Computed values

crystal; theory; remark; out-of-plane high-frequency dielectric constant of the film
YOF(0001) (R-3m) deposited on MoSe2 monolayer; r²SCAN+rVV10; this method missed its lab check; 3.11
I-42m Zr3GeO8(101) on P4/mmm TiAl(101); r²SCAN+rVV10; "carriers leaked into the film; this method missed its lab check"; 4.88
HfO2(010) (Pbca) deposited on Mo(100) (Im-3m); r²SCAN+rVV10; this method missed its lab check; 4.88
LaAlO3(01-12) (R-3c) deposited on Ni(100) (Fm-3m); r²SCAN+rVV10; this method missed its lab check; 4.43
CaZrO3(100) (Pnma) deposited on W(110) (Im-3m); r²SCAN+rVV10; this method missed its lab check; 4.32
Fm-3m SrF2(111) on Pm-3m RuAl(111); r²SCAN+rVV10; this method missed its lab check; 2.18
GeO2(10-10) (P3_121) deposited on Nb(110) (Im-3m); r²SCAN+rVV10; this method missed its lab check; 3.00
La2SiO5(100) (P2_1/c) deposited on WSi2(001) (I4/mmm); r²SCAN+rVV10; this method missed its lab check; 3.68
LaLuO3(100) (Pnma) deposited on Au(110) (Fm-3m); r²SCAN+rVV10; this method missed its lab check; 4.44
YF3(010) (Pnma) deposited on Mo(110) (Im-3m); r²SCAN+rVV10; this method missed its lab check; 2.59
P4/nmm BiOCl(001) on P-6m2 WC(10-10); r²SCAN+rVV10; this method missed its lab check; 4.77
Zr3GeO8(001) (I-42m) deposited on NbN(100) (Fm-3m); r²SCAN+rVV10; "carriers leaked into the film; this method missed its lab check"; 4.56
Si3N4(0001) (P6_3/m) deposited on Mo(111) (Im-3m); r²SCAN+rVV10; this method missed its lab check; 4.10
PbZrO3(001) (Pbam) (distorted by relaxation) deposited on RuAl(100) (Pm-3m); r²SCAN+rVV10; this method missed its lab check; 5.72
HfO2(100) (P4_2/nmc) (distorted by relaxation) deposited on RuAl(110) (Pm-3m); r²SCAN+rVV10; this method missed its lab check; 4.89
Nb2O5(100) (C2/c) deposited on MoO2(101) (P4_2/mnm); r²SCAN+rVV10; "carriers leaked into the film; this method missed its lab check"; 5.81
Ta2O5(111) (C2/c) deposited on Fe(110) (Im-3m); r²SCAN+rVV10; this method missed its lab check; 5.01
LaAlO3(110) (Pm-3m) (distorted by relaxation) deposited on RuAl(110) (Pm-3m); r²SCAN+rVV10; this method missed its lab check; 4.45
BaF2(111) (Fm-3m) deposited on TaN(100) (Fm-3m); r²SCAN+rVV10; this method missed its lab check; 2.30
HfO2(011) (Pbca) deposited on Mo2N(101) (I4_1/amd), which rearranged; r²SCAN+rVV10; this method missed its lab check; 4.80
Fm-3m HfO2(111), distorted by relaxation, on P63/mmc Co(0001); r²SCAN+rVV10; this method missed its lab check; 4.81
CaF2(110) (Fm-3m) deposited on MoS2 monolayer; r²SCAN+rVV10; this method missed its lab check; 2.21
AlN(10-10) (P6_3mc) deposited on RuO2(110) (P4_2/mnm); r²SCAN+rVV10; this method missed its lab check; 4.20
MgAl2O4(100) (Fd-3m) deposited on WC(10-10) (P-6m2); r²SCAN+rVV10; this method missed its lab check; 2.94
Pm-3m SrTiO3(110), distorted by relaxation, on P42/mnm IrO2(100); r²SCAN+rVV10; this method missed its lab check; 5.51
BN(110) (F-43m) deposited on NiSi2(110) (Fm-3m); r²SCAN+rVV10; this method missed its lab check; 4.47
YOF(0001) (R-3m) deposited on TiAl(001) (P4/mmm); r²SCAN+rVV10; this method missed its lab check; 3.11
Ga2O3(0001) (R-3c) deposited on Co(0001) (P6_3/mmc); r²SCAN+rVV10; this method missed its lab check; 3.94
YAlO3(100) (Pnma) deposited on Au(110) (Fm-3m); r²SCAN+rVV10; this method missed its lab check; 3.89
MgF2(100) (P4_2/mnm) deposited on HfN(100) (Fm-3m); r²SCAN+rVV10; this method missed its lab check; 1.96
YOF(01-12) (R-3m) deposited on Mo2N(101) (I4_1/amd), which rearranged; r²SCAN+rVV10; this method missed its lab check; 3.31
HfO2(001) (P4_2/nmc) deposited on WN(10-12) (P-6m2), which rearranged; r²SCAN+rVV10; this method missed its lab check; 4.44